First-principles data

| Compound | Space group | System | Functional | Remark | Result | expt. |
|---|---|---|---|---|---|---|
| AuAlF₄ | Cmmm | - | PBEsol | without LO-TO splitting | highest optical phonon frequency at Γ 619 cm^-1 | - |
| La2ScTiO6 | Fm-3m | - | MACE-MPA-0 (machine-learned potential) | - | softest optical mode frequency at q = 0 (negative if unstable) -202.3 cm^-1 | - |
| Bi₂OSe₂ | P4/nmm | - | PET-OMat-S+D3(BJ) (machine-learned potential) | - | C44 10.48 GPa | - |
| CaBe₂As₂ | P3̄m1 | +2% uniaxial deformation along [0001] | r2SCAN | - | E(ε) − E(0) 3.042 meV/atom; stress along the uniaxial loading direction (positive for tension) 2.783 GPa | - |
| ZnCdSn₂O₆ | Cm | -0.75% uniaxial deformation along [001] | PBE | - | electron band mass 0.21 m_e | - |
| spinel Ge₃N₄ | - | +1% uniaxial deformation along [110] | PBE | - | computed VBM–CBM gap 1.76 eV | - |
| TiVO₄ | P4̄2₁m | uniaxial [110] strain of +2%, laterally clamped | PBEsol | - | mean nearest-neighbor separation 1.873 Å; smallest first-neighbour distance of titanium 1.863 Å; longest Ti bond length in the first coordination shell 2.092 Å | - |
| CdAl2SnO6 | P-6m2 | at 9 GPa | LDA | - | V/N 11.3 Å³ per atom | - |
| WMoN₂ | P3̄m1 | - | MACE-MPA-0 (machine-learned potential) | - | C44 211.2 GPa; Poisson's ratio νH in the Hill approximation 0.289; vL (polycrystal) 7.623 km s⁻¹; polycrystalline shear wave velocity 4.153 km s⁻¹; ΘD (elastic) 641.1 K | - |
| BeCd₄Zn₃Te₈ | Pm | - | PET-MAD-S 1.6 (machine-learned potential) | - | V/N 30.9 Å³ per atom | - |
| HfSiC₂ | P6₃mc | biaxially strained by +0.5% in the (101̄0) plane | r2SCAN | - | E(ε) − E(0) 0.664 meV/atom; mean in-plane normal stress in the tension-positive convention 1.636 GPa | - |
| Rb₂WF₄Cl₂ | P4/mmm | - | PET-MAD-S 1.6 (machine-learned potential) | doubtful: it relaxed to a cell whose proportions differ from the given one's by over 8% | ΔEf -1.97 eV per atom | - |
| HfZrO4 | P-4m2 | +0.8% uniaxial strain along [110] | PBEsol | - | average strain perpendicular to the loading direction -0.155 % | - |
| HfZrTi₂N₄ | Pmmm | biaxially strained by +1.6% in the (010) plane | LDA | - | V/N 10.7 Å³ per atom | - |
| MnNi₆Al | P4/mmm | - | PBE | - | V/N 11.3 Å³ per atom | - |
| Rb2TaNbO6 | Pmm2 | - | PBEsol | - | electron band mass 0.48 m_e | - |
| Cd₂HgSSe₂ | I4̄m2 | - | Stillinger-Weber (force field) | - | C44 33.23 GPa; Poisson's ratio νH in the Hill approximation 0.276; vL (polycrystal) 3.855 km s⁻¹; polycrystalline shear wave velocity 2.145 km s⁻¹; ΘD (elastic) 237.5 K | - |
| Hg2SSe | Amm2 | on the lattice of Pb2SSe | rev-vdW-DF2 | doubtful | density of electronic states g(E) within roughly 0.2 eV on either side of the Fermi level 0.259 states/eV per atom | - |
| HfZrS2TeSe | Pm | -2.4% biaxial strain in the (001) plane | PBE+D3(BJ) | - | longest S bond length in the first coordination shell 2.555 Å; (001) out-of-plane strain 1.152 % | - |
| filled skutterudite SrOs₄Sb₁₂ | - | - | PBE | doubtful | density of electronic states g(E) within roughly 0.4 eV on either side of the Fermi level 0.521 states/eV per atom | - |
| Cd₃B₂Ge₃C₂ | P6̄m2 | - | SevenNet-l3i5 (machine-learned potential) | - | V/N 15.5 Å³ per atom | - |
| Fe₃CoB₄ | Imm2 | - | SCAN | - | V/N 7.8 Å³ per atom | - |
| In₃PAsSb | Cm | biaxially strained by -1.2% in the (001) plane | MACE-MPA-0 (machine-learned potential) | - | V/N 30.2 Å³ per atom | - |
| W₃Mo₅ | C2 | - | r2SCAN | - | a 5.472 Å; b lattice parameter 17.87 Å; c-axis lattice parameter 2.744 Å; mass per unit volume 13.55 g/cm3; mean nearest-neighbor separation 2.733 Å; interaxial angle β in the conventional cell 109.5 degrees | - |
| half-Heusler MnPtSn | F-43m | at 3 GPa | PBE | - | computed VBM–CBM gap 0.00 eV | - |
| Sr₂SnPbO₆ | P4/mmm | at a pressure of 2 GPa | PBE | - | V/N 14.6 Å³ per atom | - |
| CaHfTa₂O₈ | P2 | - | PBE | - | computed minimum direct band gap 4.093 eV | - |
| Mg₄GeBr₄ | P4̄3m | - | PBEsol | - | mass per unit volume 3.107 g/cm3; mean nearest-neighbor separation 2.735 Å; a 6.395 Å; average distance from the Mg site to its 5 nearest neighbors 2.791 Å | - |
| Ga₃AlAs₄ | Pmm2 | - | PET-OMAD-S (machine-learned potential) | - | softest optical mode frequency at q = 0 (negative if unstable) 66.36 cm^-1 | - |
| cuprite (Cu₂O) | - | - | revPBE | - | computed minimum direct band gap 0.366 eV | band gap = 2.1 eV (298 K) |
| AlB2-type YB₂ | P6/mmm | uniaxial [112̄0] strain of -3%, laterally clamped | PET-MAD-S 1.6 (machine-learned potential) | - | E(ε) − E(0) 11.55 meV/atom; stress along the uniaxial loading direction (positive for tension) -10.33 GPa | - |
| Mo3VS7Se | Cm | - | GFN1-xTB (tight binding) | doubtful: it relaxed to a cell whose proportions differ from the given one's by over 8% | V/N 17.3 Å³ per atom | - |